Calculated properties

- ordered Hf0.5Zr0.5O2 [Pc], Sc–Ta complex (Sc(Hf)–Ta(Hf)), polar orthorhombic phase, Hf and Zr in alternate (001) planes, charge +1, spin 1/2, about C1 symmetry, nucleus: Sc with 7 O at 2.11 to 2.42 Å, part of the defect, 2.16 Å from the atom with the most spin: PBEsol on HSE06 geometries (remark: transition-metal guests' couplings missed their lab check) isotropic ⁴⁵Sc hyperfine coupling a -10.1 MHz, axial ⁴⁵Sc hyperfine coupling b (A∥ = a + 2b) -0.27 MHz